DFT results

## Nb-doped WS2 (10^20.6 cm⁻³) grown at 1100 °C with an anion share of 1
HSE06 defect energies with mass action results
remark: in holes, at the solubility limit
doping limit in cm⁻³ (log10): 20.50

## Rh3Ru/Ru(0001)
PBE results
normalized first moment of the d-projected DOS: -2.14 eV
minimum energy change for swapping with a second-layer atom: 0.44 eV
η(ORR): 1.46 V
HER overpotential η_HER: 0.25 V

## ThHf2Bi (Cmcm)
r²SCAN results
density: 12.34 g cm⁻³
signed distance to the hull of all other phases (positive above): 8 meV per atom
energy of cohesion: 5.60 eV/atom
DOS at E_F: 0.77 per eV per atom

## TbNbC2 (R-3m)
r²SCAN results
remark: 4f moments left out
net spin moment: 0.00 μB per atom